With r²SCAN, we obtain for an O atom (bonded to 2 In and 1 Ga; 3.74 Å from the defect) at an O vacancy (charge 0; the missing O was bonded to 1 Ga and 3 Zn; nearest metals Ga at 1.5 Å, Zn at 1.5 Å, Zn at 2.6 Å, Zn at 2.7 Å and Ga at 3.6 Å) in amorphous InGaZnO₄ (remark: such values missed their lab check; a learned potential made the glass) an oxygen-17 quadrupolar coupling C_Q of 5.23 MHz and a ηQ of 0.24.